Simulation summary

Ti₄C₃N [Pm3̄m] by PET-OMAD-S (machine-learned potential) -> shear modulus (Hill average) 167.4 GPa, Young's modulus (Hill average) 414.1 GPa, highest zone-centre vibration of the computed cell 610.0 cm⁻¹, energy of mixing from TiN and TiC in the Fm-3m structure -40.33 meV/atom, Poisson's ratio (Hill average) 0.237, longitudinal speed of sound in a polycrystal 9.701 km/s
W2Se3Te [C2/m] by MACE-MPA-0+D3(BJ) (machine-learned potential) -> shear modulus (Hill average) 33.15 GPa, Young's modulus (Hill average) 84.72 GPa, Poisson's ratio (Hill average) 0.278
ordered HgTe₀.₂₅Se₀.₇₅ [P4̄3m] by PBEsol (remark: doubtful) -> shear modulus (Hill average) 11.34 GPa, Young's modulus (Hill average) 31.59 GPa, Poisson's ratio (Hill average) 0.393, longitudinal speed of sound in a polycrystal 2.835 km/s, transverse speed of sound in a polycrystal 1.192 km/s, elastic Debye temperature 128.7 K
Ti₃Co₄Al₅ [Pm] by SevenNet-0 (machine-learned potential) -> shear modulus (Hill average) 39.91 GPa, Young's modulus (Hill average) 109.2 GPa
IrRh2Al3 [C2/m] by PET-OMat-S (machine-learned potential) -> shear modulus (Hill average) 93.93 GPa, Young's modulus (Hill average) 243.9 GPa, Poisson's ratio (Hill average) 0.298, longitudinal speed of sound in a polycrystal 5.784 km/s, transverse speed of sound in a polycrystal 3.102 km/s, elastic Debye temperature 432.3 K
SnSiO4 [P21] by SevenNet-0 (machine-learned potential) -> shear modulus (Hill average) 15.35 GPa, Young's modulus (Hill average) 36.55 GPa, Poisson's ratio (Hill average) 0.191
ordered Si₀.₂₅Ge₀.₇₅ [P4̄m2] by PBEsol -> shear modulus (Hill average) 52.43 GPa, Young's modulus (Hill average) 127.7 GPa, energy of mixing from Si and Ge in the Fd-3m structure 14.93 meV/atom, Poisson's ratio (Hill average) 0.218, longitudinal speed of sound in a polycrystal 5.619 km/s, transverse speed of sound in a polycrystal 3.375 km/s
ordered CdTe₀.₇₅Se₀.₂₅ [P4̄3m] by LDA -> shear modulus (Hill average) 15.26 GPa, Young's modulus (Hill average) 41.45 GPa, energy of mixing from CdTe and CdSe in the F-43m structure 10.31 meV/atom, Poisson's ratio (Hill average) 0.358, longitudinal speed of sound in a polycrystal 3.398 km/s, transverse speed of sound in a polycrystal 1.597 km/s
LiSbSeS [Cc] by PET-OMat-S (machine-learned potential) -> shear modulus (Hill average) 13.68 GPa, Young's modulus (Hill average) 32.81 GPa, highest zone-centre vibration of the computed cell 278.4 cm⁻¹, Poisson's ratio (Hill average) 0.199, longitudinal speed of sound in a polycrystal 2.933 km/s, transverse speed of sound in a polycrystal 1.798 km/s
ordered InTe₀.₅Se₀.₅ [R3m] by MACE-MPA-0+D3(BJ) (machine-learned potential) -> shear modulus (Hill average) 10.92 GPa, Young's modulus (Hill average) 27.93 GPa, elastic constant C11 49.67 GPa, elastic constant C12 17.64 GPa, elastic constant C13 9.43 GPa, elastic constant C33 27.59 GPa
SiGe [Pmma] by PET-OMat-S (machine-learned potential) -> shear modulus (Hill average) 52.19 GPa, Young's modulus (Hill average) 126.2 GPa
cubic Ag2O [Pn-3m] by MACE-MPA-0 (machine-learned potential) -> shear modulus (Hill average) 3.51 GPa, Young's modulus (Hill average) 10.33 GPa, elastic constant C11 65.05 GPa, elastic constant C12 58.57 GPa, elastic constant C44 3.70 GPa, Poisson's ratio (Hill average) 0.472